Calculated properties

crystal	space group	system	method	remark	result
Co5Ni3	Cmmm	+1.5% uniaxial strain along [100]	PBEsol+DMFT	-	largest persistent d-electron local moment in the paramagnet 1.027 μ_B; instantaneous d-shell moment (maximum over sites) 1.681 μ_B; quasiparticle mass enhancement 2.598
In<sub>2</sub>AlGaS<sub>4</sub>	P1	-	PET-OMAD-S (machine-learned potential)	-	V/N 23.2 A^3/atom
V<sub>3</sub>Cr<sub>2</sub>	R-3m	-	BEEF-vdW	-	V/N 12.6 A^3/atom
SrPd3B	Imma	-	GGA-PBEsol	-	bulk modulus B<sub>0</sub> 94 GPa
Mn<sub>5</sub>Fe<sub>2</sub>Pt<sub>3</sub>	P4/mmm	-	PET-OMat-S (machine-learned potential)	doubtful: it relaxed to a cell whose proportions differ from the given one's by over 8%	softest optical mode frequency at q = 0 (negative if unstable) 53.91 cm-1
BaCdAsF	P4/nmm	-1.5% uniaxial strain along [001]	DFT-LDA	-	theoretical minimum direct energy gap 0.884 eV
Fe<sub>4</sub>IrCuGe<sub>2</sub>	P-4m2	-	rVV10	doubtful: it includes the strain energy of another functional's geometry	enthalpy of formation 0.08 eV/atom
Rb<sub>3</sub>VSeTe<sub>3</sub>	R3m	-	GGA-PBEsol	-	V/N 38.8 A^3/atom
beta-CeZnPO	-	biaxially strained by +0.75% in the (10-10) plane	GGA-PBEsol	-	(10-10) out-of-plane strain -0.502 %
MnPt<sub>2</sub>Zn	R-3m	-	MACE-MPA-0 (machine-learned potential)	-	V/N 14.8 A^3/atom
YMnCuP<sub>2</sub>	I-4m2	-	MACE-MPA-0 (machine-learned potential)	not the ground state	enthalpy of formation -0.75 eV/atom
InB<sub>2</sub>NAs<sub>2</sub>	P3m1	-	r²SCAN	-	theoretical energy gap 0.00 eV
Sn<sub>2</sub>GeO<sub>3</sub>	C2/c	-	SevenNet-0 (machine-learned potential)	-	enthalpy of formation -1.04 eV/atom
MoNi<sub>2</sub>Ag	P4/mmm	-	r²SCAN	-	V/N 13.4 A^3/atom
HfGeO<sub>4</sub>	Cmmm	-	GGA-PBEsol	-	elastic-constant Debye temperature T<sub>D</sub> 569.6 K
NbAl<sub>4</sub>	I4/m	-	optB88-vdW	-	V/N 16.5 A^3/atom